r2SCAN+rVV10 gives hexagonal dihafnium sulfide (0001) grown on rock-salt lithium fluoride (100) a shortest distance across of 2.16 Å and an interface dipole of 2.21 eV.

r2SCAN+rVV10 predicts that hexagonal ruthenium (0001) grown on fluorite calcium fluoride (111) has a shortest distance across of 2.26 Å and an interface dipole of 1.40 eV.

r2SCAN+rVV10 gives hexagonal Ti2AlC (0001) grown on zinc-blende aluminum antimonide (110) a shortest distance across of 2.61 Å and an interface dipole of 0.45 eV.

r2SCAN+rVV10 predicts that I41md NbP(101) on F-43m GaSb(110) has a shortest distance across of 2.39 Å and an interface dipole of 0.37 eV.